First-principles data

Task: estimate the rev-vdW-DF2 result for CH2C(N)NC adsorbed on Al/Ru-terminated RuAl(110).
Answer: C-H bond length within the adsorbate 1.09 Å